Calculated properties

Sr2PtZn [P4/mmm] by rSCAN (remark: doubtful) => ⟨v$_{F}$⟩ 5.699 10⁵ m/s
tetragonal MgZnAl [#107] by DFT-HSE06 => B$_{0}$ 60 GPa
Y2AlGaW2O12 [P-3] by PET-OMAD-S (machine-learned potential) => elastic stiffness coefficient c$_{44}$ 64.28 GPa, isotropic Poisson ratio (VRH) 0.221, longitudinal wave velocity of the polycrystalline aggregate 5.269 km/s, v$_{t}$ (polycrystal) 3.152 km/s, Debye temperature from elastic constants 464.3 K
K3CuAg2C6 [C2/m] by PET-MAD-S 1.6+D3(BJ) (machine-learned potential) => v$_{t}$ (polycrystal) 2.402 km/s, Debye temperature from elastic constants 281.7 K
RuRh4Ga5 [P4/mmm] by r²SCAN+rVV10 => average DOS within approximately ±0.2 eV of the Fermi level 0.263 states/eV per atom
TaRh2 [Cmcm], -3.6% biaxial strain in the (010) plane, other dimensions held by HISS => theoretical band gap 0.00 eV
InGaAl2P3As [Cm] by rev-vdW-DF2 => E$_{mix}$ (ref. In$_{2}$Al$_{2}$P$_{3}$As and Ga$_{2}$Al$_{2}$P$_{3}$As, both Fmm2) -0.254 meV per atom
triclinic magnesium pyrovanadate [#2], uniaxial [100] strain of -0.8% by DFT-PBEsol => E(ε) − E(0) 0.252 meV per atom, uniaxial tensile stress (negative in compression) -0.841 GPa
Na3Sc2AlSb3H3 [R3] by DFT-r2SCAN (remark: doubtful) => electron effective mass m* 1.47 m₀
monoclinic K$_{2}$GaYO$_{4}$ [#10] by DFT-HSE06 => V/N 14.1 Å³ per atom
trigonal Hf$_{3}$Se$_{5}$Te [#156] by vdW-DF-cx => theoretical band gap 0.00 eV
tetragonal Cd$_{2}$SnSiAs$_{4}$ [#82] by DFT-HSE06 => electron effective mass m* 0.05 m₀